Computed values

| crystal | symmetry | case | method | remark | result | experiment |
|---|---|---|---|---|---|---|
| gaseous NbO(NH2)2 | - | name: diamidooxoniobium | binary-encounter-Bethe (BEB) theory on Hartree-Fock orbitals with an ωB97M-V threshold | not checked against measurements; Hartree-Fock's electronic state may differ from DFT's | total electron-impact ionization cross section at 8 eV 0.0839 Å²; total electron-impact ionization cross section at 10 eV 0.340 Å²; total electron-impact ionization cross section at 12 eV 0.698 Å²; total electron-impact ionization cross section at 15 eV 1.83 Å²; total electron-impact ionization cross section at 20 eV 4.08 Å²; total electron-impact ionization cross section at 30 eV 7.28 Å² | - |
| hydroxylated monoclinic HfO2(-111), with 2.3 terminal OH and 2.3 bridging OH per nm² | - | C atom (in C9H17HfN2O3; bonded to H, 2 C and Hf; one of 5 alike) of the adsorbed product of the step O-Hf(C5H5)(NMe2)2* + O3 → O-Hf(C5H5)(NMe2)(NMeCH2-OOOH)* (earlier: HfCp(NMe2)3 binds at O-H and loses NMe2 as HNMe2), coverage 0.76 per nm² | r2SCAN ΔSCF on r2SCAN+rVV10 geometries | not checked against measurements; the product may have lower forms | C 1s chemical shift ΔE_b against C with H, 2 C and Hf neighbours in HfCp(NMe2)3 vapour -0.22 eV; initial-state part of the C 1s shift (relative to C bonded to H, 2 C and Hf in gaseous HfCp(NMe2)3) 0.63 eV; final-state (screening) part of the C 1s shift (relative to C bonded to H, 2 C and Hf in gaseous HfCp(NMe2)3) -0.85 eV | - |
| t-ZrO2 (100) slab in vacuum (P42/nmc, 8 cation layers) | - | H2O adsorbed on both surfaces at 5 per 37 Å² each, indexed to lattice parameters 3.6, 3.6 and 5.2 Å | PBEsol on r2SCAN+rVV10 geometries | not checked against measurements; some molecules are loosely bound and turn easily; sensitive to the arrangement of H | size of the vacuum-level shift from one face to the other 0.01 eV | - |
| (10-10) surface of LaCl3 | - | top La atom (originally bonded to 8 Cl) carrying 2 acac (the surface has 2 Cl fewer), cell area 1.96 nm² | r2SCAN+rVV10 | - | Bader atomic charge of La 2.19 e; Σq_Bader over the ligands -1.37 e; La atom outward displacement -0.05 Å; bond length from the La atom to its nearest bonded surface atom 2.87 Å; number of remaining La–surface bonds 6 | - |
| monoclinic Mo8O23 | P2/c | - | rev-vdW-DF2 | not checked against measurements | heat of formation -2.06 eV atom⁻¹ | formation enthalpy = -5823.8 kJ/mol (298 K) |
| clean W(110) | - | reaction Hf(MeCp)2Me(OMe) → C14H19HfO* + H* (by C-H scission; Hf(MeCp)2Me(OMe) = methoxo(methyl)bis(methylcyclopentadienyl)hafnium) at a full inhibitor layer of ethanol (bound by EtOH → C2H5O* + ½ H2; 6.7 per nm²), 1.48 nm² surface unit cell, gas-phase pressure of 10 Pa | transition-state theory on rev-vdW-DF2//r2SCAN+rVV10 | not checked against measurements; an unconfirmed saddle; its electronic state is in doubt; the inhibitors move aside, over an unknown barrier; with estimated vibrations | Arrhenius activation energy E_a with the adsorbed state as initial state, T = 250 °C 2.73 eV; base-10 logarithm of the unimolecular rate constant from the adsorbed state in s⁻¹ at 250 °C -15.6; log10 of the fraction of impinging molecules that react at 250 °C -29.3 | - |
| alpha-quartz SiO2 | P3221 | Mg on Si's site next to interstitial H, net spin 1 μB at charge +2 and 0 μB at charge +1 | DD-r2SCAN | it has rearranged away from the named sites; the same atoms are lower as another defect; such values missed their lab check | Franck–Condon shift d_FC in charge state +2, from the geometry of charge state +1 1.64 eV; S_HR in charge state +2, from the geometry of charge state +1 39; ħΩ (charge +2, +2/+1 configuration coordinate) 36 meV; Franck–Condon shift d_FC in charge state +1, from the geometry of charge state +2 1.81 eV; S_HR in charge state +1, from the geometry of charge state +2 36; ħΩ (charge +1, +2/+1 configuration coordinate) 44 meV | - |
| a-InGaZnO4 model prepared by cooling at 3 K/ps | - | O atom (bonded to 1 In, 1 Ga and 1 Zn; to 2 In, 1 Ga and 1 Zn without the defect; 3.75 Å from the defect) at an O vacancy holding one H (charge -1; as H on metal; the missing O was bonded to 2 In, 1 Ga and 1 Zn; nearest metals Zn at 1.7 Å, Ga at 1.7 Å, In at 2.0 Å, In at 2.3 Å and Zn at 3.2 Å) | r2SCAN | not checked against measurements; a learned potential made the glass; it may ionize in a larger cell; metals trap two of the electrons, and in HSE06 such forms are almost never as stable as charge +1; without the cell's charged background, about 0.2 eV higher per unit of positive charge; with the core hole its sign may differ | initial-state chemical shift of the O 1s binding energy from its mean in the defect-free film -0.10 eV; O 1s binding energy shift without final-state effects, relative to the same atom in the absence of the defect -0.30 eV | - |